O vacancy with 2 added H atoms near the amorphous ZrO2/amorphous SiO2 interface, 0.3 Å into the a-ZrO2 from interface 1
functional: DFT-HSE06
remark: one site in one model; a metastable level; the glass itself may hold the carrier; this method missed its lab check
Fermi level above the amorphous ZrO2 VBM at which charge states +2 and +1 have equal formation energy: 4.38 eV
Fermi level above the amorphous ZrO2 VBM at which charge states 0 and -1 have equal formation energy: 4.59 eV
Fermi level above the amorphous ZrO2 VBM at which charge states -1 and -2 have equal formation energy: 4.30 eV